Computed values

Within r2SCAN+rVV10, Cs6Au3ClF2 (C2/m) is found to have a mean Bader charge (Cs) of 0.82 e, a mean Bader charge (Au) of -0.76 e, a mean Bader charge (Cl) of -0.84 e and a mean Bader charge (F) of -0.89 e.